[r²SCAN+rVV10] a shorted capacitor of wurtzite Zn0.67Mg0.33O (0001) between Au(111) electrodes, 8 cation planes thick, ordered alloy with zigzag chains of the rarer cation, fcc Au strained to fit the film, abrupt single-domain model, planes counted from the interface that the polarization points away from (remark: not checked against measurements; an electrode reconstructed): out-of-plane polar cation–anion displacement in cation layer 7 = 0.59 Å, out-of-plane polar cation–anion displacement in cation layer 8 = 0.65 Å
[r²SCAN+rVV10] shorted metal-ferroelectric-metal structure of Pca2_1 HfO₂(001) with Mo(110) as top and bottom electrodes, 8 cation planes thick, bcc Mo strained to fit the film, abrupt single-domain model, polarization counted from cubic fluorite, with 1 O added for each outermost cation at its top interface, polarized away from the top interface, planes counted from the interface that the polarization points away from (remark: not checked against measurements): out-of-plane polar cation–anion displacement in cation layer 7 = 0.30 Å
[r²SCAN+rVV10] a shorted capacitor of wurtzite Al0.67Sc0.33N (0001) between Mo(110) electrodes, 8 cation planes thick, ordered alloy with zigzag chains of the rarer cation, bcc Mo strained to fit the film, single domain, with Ga in place of all the outermost cations at its top interface, polarized toward the top interface, planes counted from the interface that the polarization points away from (remark: not checked against measurements): out-of-plane polar cation–anion displacement in cation layer 7 = 0.55 Å, out-of-plane polar cation–anion displacement in cation layer 8 = 0.63 Å
[r²SCAN+rVV10] shorted capacitor of tetragonal (P4mm) BaTiO3 (001) between Ru(0001) electrodes, 11 cation planes thick, ending in BaO, hcp Ru strained to fit the film, single domain, planes counted from the interface that the polarization points away from (remark: not checked against measurements; an interface reacted): out-of-plane polar cation–anion displacement in cation layer 7 = 0.14 Å, out-of-plane polar cation–anion displacement in cation layer 8 = 0.15 Å, out-of-plane polar cation–anion displacement in cation layer 9 = 0.14 Å, out-of-plane polar cation–anion displacement in cation layer 10 = 0.14 Å, out-of-plane polar cation–anion displacement in cation layer 11 = 0.17 Å
[r²SCAN+rVV10] a shorted capacitor of wurtzite AlN (0001) between Ru(0001) electrodes, 8 cation planes thick, hcp Ru strained to fit the film, abrupt single-domain model, with 1 N added for each outermost cation at its top interface, polarized away from the top interface, planes counted from the interface that the polarization points away from (remark: not checked against measurements): out-of-plane polar cation–anion displacement in cation layer 7 = 0.59 Å, out-of-plane polar cation–anion displacement in cation layer 8 = 0.63 Å
[r²SCAN+rVV10] (001)-oriented tetragonal P4mm PbTiO₃ sandwiched between SrO-terminated SrRuO₃(001) (bottom) and Al(001) (top), with the electrodes shorted, 17 cation planes thick, ending in TiO2, cubic perovskite SrRuO3 and fcc Al strained to fit the film, abrupt single-domain model, polarized away from the top interface, planes counted from the interface that the polarization points away from (remark: not checked against measurements; an electrode reconstructed): out-of-plane polar cation–anion displacement in cation layer 7 = 0.34 Å, out-of-plane polar cation–anion displacement in cation layer 8 = 0.46 Å, out-of-plane polar cation–anion displacement in cation layer 9 = 0.33 Å, out-of-plane polar cation–anion displacement in cation layer 10 = 0.45 Å, out-of-plane polar cation–anion displacement in cation layer 11 = 0.32 Å, out-of-plane polar cation–anion displacement in cation layer 12 = 0.43 Å
[r²SCAN+rVV10] wurtzite ZnO(0001) thin film sandwiched between WSi₂(110) electrodes under short-circuit conditions, 8 cation planes thick, tetragonal WSi2 strained to fit the film, abrupt single-domain model, planes counted from the interface that the polarization points away from (remark: not checked against measurements; the electrode is strained by up to 5.8%): out-of-plane polar cation–anion displacement in cation layer 7 = 0.65 Å, out-of-plane polar cation–anion displacement in cation layer 8 = 0.72 Å
[r²SCAN+rVV10] a shorted capacitor of wurtzite Al0.86Sc0.14N (0001) between N-ended WN(0001) electrodes, 8 cation planes thick, ordered alloy with zigzag chains of the rarer cation, NiAs-type WN strained to fit the film, abrupt single-domain model, planes counted from the interface that the polarization points away from (remark: not checked against measurements; an electrode reconstructed): out-of-plane polar cation–anion displacement in cation layer 7 = 0.56 Å, out-of-plane polar cation–anion displacement in cation layer 8 = 0.61 Å